{"compound": "bare p(2x2) Si(100) slab with buckled Si–Si dimers", "system": "band of the antisymmetric Si-C stretch of CH3 bonded to Si (mixed with the rock of CH3 bonded to Si; one mode per cell) at the reacting site after the step SiMe3(NMe2) → SiMe3* + NMe2*, 1.2 nm² supercell", "method": "GGA-PBEsol", "remark": "not checked against measurements; the product may have lower forms; rough, from few k-points", "in-plane infrared intensity Ix + Iy per cell [km/mol]": 22}
{"compound": "amorphous SiO₂ with a surface OH density of 4.1 nm⁻²", "system": "band of the rock of CH3 bonded to N (the 2nd highest in wavenumber of 3 such; 3 modes per cell) at the reacting site before the step O-H* + O-Hf(C5H5)(NMe2)2* → (O)2Hf(C5H5)(NMe2)* + HNMe2 (earlier: HfCp(NMe2)3 binds at O-H and loses NMe2 as HNMe2), 1.5 nm² supercell", "method": "r2SCAN+rVV10", "remark": "not checked against measurements; one small patch, and a learned potential made the glass", "per-cell infrared absorption intensity for light polarized normal to the surface [km/mol]": 3.2}